Simulation summary

crystal  method  remark  dielectric constant κ (static)
a-Sn$_{0.67}$Zn$_{0.19}$Ge$_{0.14}$O$_{1.81}$  r²SCAN  a learned potential made the glass  14.6
a-Zr$_{0.88}$La$_{0.12}$O$_{1.94}$  r²SCAN  a learned potential made the glass  23.5
a-Hf$_{0.57}$Nb$_{0.23}$Ti$_{0.2}$O$_{2.12}$  r²SCAN  a learned potential made the glass  21.3
amorphous Zr82Al18 oxynitride with 32% N  r²SCAN  a learned potential made the glass  24.3
amorphous Sn45In32Ga23 oxide  r²SCAN  a learned potential made the glass  15.1
amorphous zirconium lanthanum oxynitride (La/(Zr+La) = 0.46, N/(N+O) = 0.11)  r²SCAN  a learned potential made the glass  25.9
a-In$_{0.61}$Si$_{0.28}$Sn$_{0.11}$O$_{1.7}$  r²SCAN  a learned potential made the glass  12.0
a-Hf$_{0.95}$Ge$_{0.05}$O$_x$  r²SCAN  a learned potential made the glass  18.2
a-Si$_{0.62}$Al$_{0.19}$B$_{0.19}$O$_{1.81}$  r²SCAN  a learned potential made the glass  4.17
a-In$_{0.52}$Zn$_{0.25}$Zr$_{0.13}$W$_{0.1}$O$_{1.59}$  r²SCAN  a learned potential made the glass  17.7
a-Hf$_{0.45}$Ta$_{0.33}$Al$_{0.22}$O$_{2.06}$  r²SCAN  a learned potential made the glass  16.1
amorphous zirconium yttrium oxynitride (Y/(Zr+Y) = 0.27, N/(N+O) = 0.08)  r²SCAN  a learned potential made the glass  22.8
amorphous aluminum hafnium oxynitride (Hf/(Al+Hf) = 0.5, N/(N+O) = 0.18)  r²SCAN  a learned potential made the glass  14.5
a-Al$_{0.35}$Si$_{0.35}$K$_{0.25}$Sr$_{0.05}$O$_{1.4}$  r²SCAN  a learned potential made the glass  6.83
a-Ge$_{0.31}$Te$_{0.28}$Se$_{0.22}$S$_{0.19}$  r²SCAN  a learned potential made the glass  12.4
amorphous boron aluminum silicon oxynitride (Al/(B+Al+Si) = 0.31, Si/(B+Al+Si) = 0.16, N/(N+O) = 0.16)  r²SCAN  a learned potential made the glass  5.67
a-Al$_{0.6}$Zr$_{0.29}$La$_{0.11}$O$_{1.64}$  r²SCAN  a learned potential made the glass  14.6
amorphous boron silicon oxynitride (Si/(B+Si) = 0.36, N/(N+O) = 0.47)  r²SCAN  a learned potential made the glass  4.53
amorphous Ge32As29Se39  r²SCAN  a learned potential made the glass  14.5
a-In$_{0.64}$Zn$_{0.28}$Hf$_{0.08}$O$_{1.4}$  r²SCAN  a learned potential made the glass  15.1
a-Al$_{0.38}$Zr$_{0.24}$Ta$_{0.21}$Nb$_{0.17}$O$_2$  r²SCAN  a learned potential made the glass  16.5
amorphous La40Ta35Al25 oxide  r²SCAN  a learned potential made the glass  19.5
a-Zr$_{0.69}$Ta$_{0.31}$O$_{2.16}$  r²SCAN  a learned potential made the glass  22.6
a-Sr$_{0.39}$Ta$_{0.31}$Zr$_{0.3}$O$_{1.77}$  r²SCAN  a learned potential made the glass  17.6